Formula  Space group  Theory  Result
Sr3LaZnRuO8  Amm2  r2SCAN  density 5.97 g/cm³; energy above competing phases -13 meV/atom; cohesive energy 5.42 eV/atom
Ca2Ti3O8  C2/m  r2SCAN  density 3.66 g/cm³; energy above competing phases 8 meV/atom; cohesive energy 6.56 eV/atom
Sr3Ir2O9  R-3c  r2SCAN  density 7.21 g/cm³; energy above competing phases 26 meV/atom; cohesive energy 5.09 eV/atom
Zr6Ir7Ga16  Fm-3m  r2SCAN  density 10.64 g/cm³; energy above competing phases 54 meV/atom; cohesive energy 5.14 eV/atom; states at Fermi level 0.49 per eV per atom